First-principles data

YBiAl2O6(100) slab (Pmc21) | DFT-r2SCAN (remark: may be polar) | surface energy: 1.67 J/m2
Tl2PtAs4Se8 (P-1), (001) surface | r2SCAN+rVV10 | surface energy: 0.20 J/m2
PdHgAs (I4/mmm), (100) surface | DFT-PBEsol | surface energy: 0.71 J/m2
MgWMoN4 (P2/m), (001) surface | DFT-r2SCAN | surface energy: 2.23 J/m2
TlSn2Br5(110) slab (P21/c) | r2SCAN+rVV10 | surface energy: 0.24 J/m2
trirutile MgTa2O6(100) slab | r2SCAN+rVV10 | surface energy: 1.53 J/m2
NiPtRh2O6(0001) slab (R3) | r2SCAN+U | surface energy: 1.42 J/m2
Hf2TiNb3O9N3(31-1) slab (P21) | DFT-r2SCAN | surface energy: 1.36 J/m2